LiCa4LaMg2S8 (space group C2/m) was studied in r²SCAN, where its D_calc equals 2.93 g cm⁻³, its ΔE vs. competing phases equals 57 meV per atom and its cohesive energy per atom equals 4.68 eV/atom.

AgNbO4 (space group P-1) was studied in r²SCAN, where its D_calc equals 5.79 g cm⁻³, its ΔE vs. competing phases equals 125 meV per atom and its cohesive energy per atom equals 5.07 eV/atom.

Cr8MnNi3 (space group C2/m) was studied in r²SCAN, where its D_calc equals 7.21 g cm⁻³, its ΔE vs. competing phases equals 78 meV per atom, its cohesive energy per atom equals 3.75 eV/atom and its N(EF) equals 0.37 per eV per atom.

NiCrP2S6 (space group P21) was studied in r2SCAN+rVV10, where its D_calc equals 3.19 g cm⁻³, its ΔE vs. competing phases equals 59 meV per atom and its cohesive energy per atom equals 3.92 eV/atom.